DFT results

formula & case & theory & remark & theoretical mean energy of the Pb s level in the gap (above the valence band edge) [eV] & theoretical bottom of the Pb s level in the gap (above the valence band edge) [eV] & theoretical top of the Pb s level in the gap (above the valence band edge) [eV] & filling of the Pb s level in the gap [%] & share on Pb of the Pb s level in the gap [%] \\
\hline
Pb-doped InGaZnO$_4$ (R3m, 11.1% of Zn sites substituted, 1.4×10²¹ cm⁻³) & crystalline, Ga and Zn in distinct layers, ordered neutral dopants, lattice constants fixed at pristine r2SCAN values, SOC neglected & TASK on r2SCAN geometries & not checked against measurements & 1.31 & 1.08 & 1.37 & 100 & 29 \\